First-principles data

NbSiSe (P4/nmm), -1.6% biaxial strain in the (001) plane by HSE06+D3(BJ) => electronic DOS in a window of about ±0.2 eV centered on the Fermi energy 0.291 states/eV per atom